We ran hybrid DFT (HSE06) on a neutral Au antisite on the Co site (AuCo) in AuCoO2 (space group No. 166) (calculated in a cell of 28 atoms) (remark: doubtful: the run may have ended in a false, metastable or unconverged electronic or spin state) and found that its calculated largest gap near EF is 0.756 eV and its calculated highest occupied to lowest unoccupied eigenvalue gap is 0.000 eV.